| formula | space group | functional | magnetic moment [Bohr magnetons per atom] |
|---|---|---|---|
| HgAg₂SiSe₄ | I-42m, no. 121 | r²SCAN | 0.00 |
| ZnV₂C MAX phase | - | r²SCAN | 0.00 |
| In5P3Te3 | Pmm2 | r²SCAN+rVV10 | 0.00 |
| HfIr2 | I41/amd | PBEsol | 0.00 |
| Rb8Na16Sb7AsSe32 | I-42m | HSEsol | 0.00 |
| AlInCu₂TeS₃ | P1, no. 1 | r²SCAN | 0.00 |
| Ag2HgSiSe3S | Cm | HSE06 | 0.00 |
| NbTe₃ | Cmcm, no. 63 | r²SCAN | 0.00 |